DFT results

## ZnNiCr₄Se₈ in F-43m
DFT-PBE results
remark: doubtful
density: 5.616 g/cm³
mean distance to the nearest neighbour: 2.443 Å
lattice constant a: 10.45 Å
mean distance from Ni to its 4 nearest neighbours: 2.364 Å
mean distance from Zn to its 4 nearest neighbours: 2.452 Å

## Zr₂AlC MAX phase in P6₃/mmc
TPSS results
density of states within about 0.4 eV of the Fermi level: 0.386 states/eV per atom